Computed values

Q: What does r²SCAN give for InBa3Cl3F6 (#176)?
A: The mean Bader effective charge QB of Ba is 1.69 e, the mean Bader effective charge QB of In is 2.17 e, the mean Bader effective charge QB of Cl is -0.80 e and the mean Bader effective charge QB of F is -0.81 e.

Task: estimate the r²SCAN result for GaTaSe2 (P-6m2).
Answer: reflectance at a wavelength of 450 nm 35 %, reflectance at a wavelength of 550 nm 37 %, reflectance at a wavelength of 633 nm 37 % and reflectance at a wavelength of 650 nm 34 %

Q: What does r²SCAN give for Au2CaBaGe2 (#164)?
A: The small-sphere absorption in water over the 400–700 nm range is 16 μm²/μm³ and the small-sphere absorption in water over the 700–1350 nm range is 8.2 μm²/μm³.

Task: estimate the r2SCAN+rVV10 result for Rb2SeS2 (Cmc21).
Answer: enthalpy of formation -0.98 eV per atom